DFT results

[B2GP-PLYP-D3(BJ)//ωB97X-D3(BJ)] gas-phase ion-pair formation e⁻ + B(NH2)(NHtBu)2 → B(NH2)(NHtBu)⁺ + NHtBu⁻ + e⁻ (remark: not checked against measurements): thermochemical threshold Eth(0 K) = 9.40 eV
[r2SCAN] amorphous multicomponent oxide with In, Ga and Zn cations in a mole ratio of 1:2:1, In atom (neighbours O at 2.16, 2.20, 2.21, 2.24, 2.32 and 2.34 Å; nearest metal Ga at 3.06 Å; 2.68 Å from the defect) at an O vacancy with one H 3.7 Å away (charge 0; as H on metal; the missing O was bonded to 1 In and 2 Ga; the metals nearest to the vacant site are In at 1.7 Å, Ga at 1.8 Å, In at 2.7 Å, Ga at 2.8 Å and Ga at 3.2 Å) (remark: not checked against measurements; a learned potential made the glass; it may ionize in a larger cell; this method's Ga and In couplings were 30 to 70% too small in two measured radicals; the isotropic part lacks core polarization; this form is never the stable one in HSE06): ¹¹⁵In Fermi contact hyperfine coupling = 167 MHz, ¹¹⁵In A-tensor principal value (smallest by absolute value) = 167 MHz, ¹¹⁵In hyperfine coupling tensor principal component (intermediate in magnitude) = 167 MHz, principal hyperfine parameter Aii of ¹¹⁵In (largest in magnitude) = 168 MHz
[optB88-vdW//rev-vdW-DF2] AlH(CH3) adsorbed on Al/Sc-terminated Al3Sc(111) precovered with 2.5 (MeCp) per nm², slab cell with a surface area of 2.03 nm² (remark: the same calculation in rev-vdW-DF2 missed its lab check on clean surfaces; the surface itself rearranges; may include a further rebuilding of the surface): E_f relative to Al(s) and CH₄(g) = -0.30 eV
[RPBE//rev-vdW-DF2] dissociation of adsorbed CCCHCHCO into adsorbed CCHCHCC and O on Rh(100): ETS − EIS, with the adsorbed reactant as initial state = 1.20 eV
[DD-r²SCAN] m-zirconia, nearest-neighbor Y_Zr–C_O pair, most stable configuration of each charge state (remark: the supercell may bias an open shell's anisotropy; not checked against measurements): lowest principal value of the elastic dipole tensor for q = +2, EF = E_VBM (positive = expansive) = -2.5 eV, elastic dipole P_mid (intermediate eigenvalue, positive for outward expansion of the crystal), charge +2, EF = VBM = 9.3 eV, maximum eigenvalue of the elastic dipole tensor Pij for q = +2 and EF = E_VBM (positive = expansive) = 11.4 eV
[rev-vdW-DF2] dissociation of adsorbed SiI₂CH₃ into adsorbed SiICH₃ and adsorbed I on the Si-terminated (021) surface of ZrSi₂ (c < a < b setting) (remark: not checked against measurements): ΔE of reaction with adsorbates at infinite separation = -0.82 eV
[PBEsol] single zirconium adatom at a close-packed step of Ag(100) (remark: the adatom is metastable, as it's lower once it enters or rearranges the surface; functionals disagree on its spin): energy change on moving from the terrace to the foot of the step = -0.713 eV
[RPBE] Ge (germanium) [P6₃/mmc], hex-diamond (2H) structure: lattice parameter a = 4.098 Å, lattice parameter c = 6.754 Å
[HSE06 ΔSCF on r²SCAN+rVV10 geometries] bare m-HfO₂(-111) surface, N atom (bonded to H and 2 C, and to Hf of the surface) of intact adsorbed HNMe2, surface coverage 0.76 nm⁻² (remark: its lab check passed, but had no case like this): N 1s binding energy (referenced to the vacuum level of the adsorbate-free surface, calibrated to one measured line) = 405.33 eV
[PBEsol on HSE06 geometries] HfZrO₄ (HZO) [Pc], Sc_Hf center, polar orthorhombic phase, Hf and Zr in alternate (001) planes, charge 0, spin 1/2, about C1 symmetry, nucleus: Sc with 7 O at 2.11 to 2.32 Å, part of the defect, 2.16 Å from the atom with the most spin (remark: a lower, rearranged state exists): local spin population from Voronoi analysis = -0.010 electrons
[r²SCAN+rVV10] freestanding Hf₀.₅Zr₀.₅O₂ membrane with (111) faces and 6 cation layers, derived from the polar oIII polymorph (Pca2_1), polar axis c, Hf and Zr in alternate planes, with 1 × (OH⁻ added on the positive face and H⁺ added on the negative face), doped with 2 Y for Hf and 1 O vacancy per 45 Å² cell, dopants in the middle layers (remark: not checked against measurements; the doped film is only metastable): dissolution energy of bixbyite Y₂O₃ with displaced host cations forming monoclinic HfO₂ = 0.357 eV per Y
[r2SCAN] amorphous In-Ga-O with In:Ga = 1:5, Ga atom (bonded to 5 O; to 4 O without the defect; 2.72 Å from the defect) at interstitial H (charge -1; as a hydroxyl; nearest metals Ga at 2.4 Å, Ga at 2.5 Å, Ga at 2.5 Å, Ga at 2.7 Å and Ga at 2.8 Å) (remark: such values missed their lab check; a learned potential made the glass; metals trap two of the electrons, and in HSE06 such forms are almost never as stable as charge +1; the sign means little, as η is near 1): nuclear quadrupole coupling constant C_Q of ⁷¹Ga = -16.5 MHz, asymmetry ηQ of the quadrupole coupling tensor = 0.98
[harmonic transition-state theory on optB88-vdW//rev-vdW-DF2] reaction Ru(C6H6)(chd)* → Ru(chd)* + C6H6* on Ru(10-11), chd: 1,3-cyclohexadiene (remark: the same calculation in rev-vdW-DF2 missed its lab check on barriers; the path may rise further; only an estimate, as no saddle converged; further bonds break past the saddle): log10 of the forward rate constant in s⁻¹ at 200 °C = 7.0, log10 of the forward rate constant in s⁻¹ at 300 °C = 8.0, log10 of the forward rate constant in s⁻¹ at 400 °C = 8.7, log10 of the probability of reaction per surface impingement from the gas at 300 °C = 0.0
[r²SCAN+rVV10] polar orthorhombic (Pca21) Hf0.5Zr0.5O2 with N on 3.12% of the anion sites and compensating vacancies on 1.56% of the O sites, (111) film at -2% biaxial strain, one quasi-random Hf16Zr16O61N2 cell, uniform polarization reversal with the polar and spacer layers swapping roles: transition-state cell volume normalised by the number of cation sites = 33.19 Å3, theoretical band gap Eg (at the transition state) = 3.4 eV
[r²SCAN on r²SCAN+rVV10 geometries] amorphous SiO2 with 4.1 F per nm², N atom (bonded to 2 C and Mo, and to Si of the surface) of intact adsorbed Mo(NtBu)2(NMe2)2, coverage 0.69 per nm² (remark: one small patch, and a learned potential made the glass; the surface is metastable, as it has a lower form): ground-state Bader charge of N = -1.38 e, Bader atomic charge q(N) in the core-hole final state, hole charge counted = -1.27 e, Bader electrons gained by the adsorbate upon core-hole creation (overestimates the charge transfer) = 0.12
[rev-vdW-DF2 with HSE06 band edges] Ta₃N₅ (tantalum(V) nitride) [Cmcm], Ca_Ta center, 4c Wyckoff site, 6 N neighbors at an average of 2.08 Å, chemical potentials referenced to the elemental phases (Δμi = 0) (remark: a lower state may be missing; not checked against measurements): formation energy for EF in the middle of the band gap = 2.98 eV, defect charge state q (EF at midgap) = -3 e
[PBEsol ΔSCF on HSE06 geometries] a-ZrO₂/a-SiO₂ stack, O atom (bonded to 1 H at 0.96 Å and 3 Zr at 2.24 to 2.50 Å; bonded to the added H; 1.8 Å into the amorphous ZrO2 from the interface) at interstitial H (charge +1; 0.9 Å into the amorphous ZrO2 from the interface) in a stack (remark: atoms' shifts narrowly missed their lab check; one small model of the interface; includes a wider rearrangement of the stack): O 1s core-level shift (CLS) referenced to the same atom in the defect-free cell = 1.79 eV, O 1s initial-state shift referenced to the same atom without the defect = 0.87 eV, screening part of the defect-induced O 1s core-level shift (same atom, with vs. without the defect) = 0.92 eV
[r2SCAN] 4H-silicon carbide [P6₃mc], nearest-neighbor O_C–B_Si pair, 4H polytype, charge +1, Cs symmetry, local vibrational mode: the 2nd highest of 2, mostly of atoms other than the defect's B and O, in a phonon gap (remark: its lab check passed, but had no case like this): harmonic vibrational frequency shift on substituting ¹⁰B for the defect's ¹¹B = 1.6 cm^-1, ¹²C→¹³C isotope shift of the harmonic frequency for one C atom 1.64 Å from the defect's B = -10.0 cm^-1
[PBEsol on r²SCAN+rVV10 geometries] free-standing rutile (P42/mnm) TiO₂(110) slab with 6 cation layers, p(2×1), clean surfaces, 1 Hf on Ti sites per 38 Å², dopants one cation layer below the surface (remark: the same calculation in r2SCAN+rVV10 missed its lab check): segregation energy from the film's middle (negative if favorable) = -0.036 eV per Hf
[rev-vdW-DF2] subsurface interstitial O in the TiN(100) slab, most stable subsurface site at depths of 2.15 to 4.3 Å, 1.4 O per nm²: perpendicular height of oxygen measured from the outermost atoms of the clean surface = -3.15 Å, nearest-neighbor O–Ti distance = 1.89 Å, nearest-neighbor O–N distance = 2.16 Å, QTAIM charge of O = -1.09 e
[DD-r²SCAN] beta-silicon nitride [P6₃/m], nearest-neighbor Hᵢ–Si_N pair, N site with Si coordination number 3 and average bond distance 1.74 Å, supercell moment 1 μB for charge +1, 0 μB for charge 0 (remark: one charge is never the lowest (negative U); from an extrapolated curve; such barriers missed their lab check, and real ones can be far lower): classical hole capture barrier at charge 0 from the configuration coordinate diagram = 0.15 eV
[harmonic transition-state theory on optB88-vdW//rev-vdW-DF2] SiCl₂F* → SiCl₂* + F* on Si/Ti-terminated Ti₅Si₃(0001) (remark: the same calculation in rev-vdW-DF2 missed its lab check on barriers; the program warned about an electronic state; the barrier may be too low, as DFT didn't follow the whole path): log10 of the forward rate constant in s⁻¹ at 200 °C = 5.9, log10 of the forward rate constant in s⁻¹ at 300 °C = 7.1, log10 of the forward rate constant in s⁻¹ at 400 °C = 8.0, log10 of the backward rate constant in site⁻¹ s⁻¹ at 300 °C and unit coverages = -3.0
[LAK on r²SCAN geometries] amorphous-phase Ga₂O₃, O atom (bonded to 3 Ga; 3.73 Å from the defect) at interstitial H (charge +1; as a hydroxyl; nearest metals Ga at 2.3 Å, Ga at 2.4 Å, Ga at 2.4 Å, Ga at 2.5 Å and Ga at 2.9 Å) (remark: such values missed their lab check; a learned potential made the glass): ¹⁷O C_Q = 4.63 MHz
[r2SCAN] N at the Σ3 (112)[1-10] symmetric tilt grain boundary in bcc Ta, most stable interstitial site, one solute atom per 0.80 nm² (remark: this method missed its lab check): E_seg relative to an interstitial site in bulk Ta (negative if bound) = -0.39 eV
[HISS] diamond cubic Si [Fd-3m], Zn on Si's site next to Zn on Si's site, net spin 1 μB at charge -1 and 0 μB at charge -2 (remark: such values missed their lab check): relaxation energy in charge state -1, from the equilibrium geometry of charge state -2 = 0.06 eV, Huang-Rhys parameter for charge state -1, from the relaxed geometry of charge state -2 = 2.7, ħω_eff, charge state q = -1, along the -1/-2 configuration coordinate = 22 meV, relaxation energy in charge state -2, from the equilibrium geometry of charge state -1 = 0.07 eV, Huang-Rhys parameter for charge state -2, from the relaxed geometry of charge state -1 = 3.1, ħω_eff, charge state q = -2, along the -1/-2 configuration coordinate = 24 meV
[r2SCAN] amorphous In-Zn-O with In:Zn = 1:3, Zn atom (bonded to 3 O; to 4 O without the defect; 3.04 Å from the defect) at interstitial H (charge -1; as a hydroxyl; nearest metals Zn at 2.4 Å, Zn at 2.9 Å, In at 2.9 Å, Zn at 2.9 Å and In at 3.0 Å) (remark: not checked against measurements; a learned potential made the glass; it may ionize in a larger cell; metals trap two of the electrons, and in HSE06 such forms are almost never as stable as charge +1; includes a lasting rearrangement of the glass; without the cell's charged background, about 0.2 eV higher per unit of positive charge; with the core hole its sign may differ): Zn 1s binding energy shift in the initial-state approximation, relative to the Zn mean in the pristine film = 0.47 eV, ΔEB(Zn 1s, initial state) with respect to the same site in the defect-free cell = 0.82 eV
[r²SCAN on HSE06 geometries] hexagonal lanthanum oxide [P-3m1], nearest-neighbor Zr_La–N_O pair, charge +1, spin 1/2, on the O site with 6 La at a mean 2.73 Å, about C1 symmetry, nucleus: N with 1 Zr at 2.34 Å, 5 La at 2.64 to 3.26 Å and 1 O at 2.65 Å, part of the defect and with the most spin (remark: this charge is never the stable one): quadrupolar coupling constant CQ for nitrogen-14 = 5.53 MHz, local spin population from Voronoi analysis = 0.838 electrons
[r2SCAN] reduced-density amorphous InGaZnO₄ (ρ = 4.75 g cm⁻³), In atom (neighbours O at 2.14, 2.14, 2.17, 2.22, 2.24 and 2.32 Å; nearest metal Zn at 3.09 Å; 4.32 Å from the defect) at an O vacancy holding one H (charge 0; as H on metal; the missing O was bonded to 3 In; nearest metals In at 2.3 Å, In at 2.3 Å, In at 3.0 Å, Zn at 3.2 Å and Ga at 3.2 Å) (remark: not checked against measurements; a learned potential made the glass; this method's Ga and In couplings were 30 to 70% too small in two measured radicals; the isotropic part lacks core polarization; this form is never the stable one in HSE06): ¹¹⁵In Fermi contact hyperfine coupling = 48.6 MHz, ¹¹⁵In A-tensor principal value (smallest by absolute value) = 47.6 MHz, ¹¹⁵In hyperfine coupling tensor principal component (intermediate in magnitude) = 48.1 MHz, principal hyperfine parameter Aii of ¹¹⁵In (largest in magnitude) = 50.3 MHz
[r²SCAN-D4//ωB97X-D3(BJ)] gas-phase insertion MoHCp(CO)3 + SiF2 → Mo(SiHF2)Cp(CO)3 (remark: the same calculation in ωB97M-V missed its lab check on activation energies; part of the path wasn't followed, so the barrier may be higher): enthalpy barrier at 298 K for the singlet channel relative to the free reactants = 69.2 kJ mol⁻¹
[r²SCAN+rVV10] Pca2₁ Hf₀.₂₅Zr₀.₇₅O₂ with 6.25% Ba on cation sites, compensated by vacancies on 3.12% of O sites, zero stress, single Zr₂₃Hf₇Ba₂O₆₂ SQS, lowest-energy unconstrained switching path found, 32 f.u. reversed (remark: not checked against measurements): polarization switching barrier = 22.3 meV per formula unit
[r2SCAN] amorphous In-Ga-O with In:Ga = 1:2, O atom (bonded to 1 In and 2 Ga; 3.28 Å from the defect) at interstitial H (charge +1; as a hydroxyl; nearest metals Ga at 2.5 Å, In at 2.6 Å, Ga at 2.7 Å, Ga at 2.8 Å and In at 3.2 Å) (remark: not checked against measurements; a learned potential made the glass; without the cell's charged background, about 0.2 eV higher per unit of positive charge; with the core hole its sign may differ): O 1s binding energy shift in the initial-state approximation, relative to the O mean in the pristine film = 0.18 eV, ΔEB(O 1s, initial state) with respect to the same site in the defect-free cell = -0.09 eV
[r²SCAN+rVV10] hydroxylated α-Al₂O₃(0001) surface with 15.3 bridging OH groups per nm², band of the O-H stretch of hydrogen-bonded OH bonded to two Al (the higher in wavenumber of 2 such; 2 modes per cell) at the reacting site after the step O-H* + MoOCl4 → O-MoOCl3* + HCl, 1.4 nm² per periodic cell (remark: such values missed their lab check in r2SCAN+rVV10; the product may have lower forms): mean harmonic wavenumber weighted by IR intensity = 3723 cm^-1, harmonic band position after H → D exchange = 2711 cm^-1